Calculated properties

According to ωB97X-D3(BJ), gaseous SiHBr3⁺ (doublet, cation of: tribromosilane) has a largest Br-Si-H angle of 118 degrees.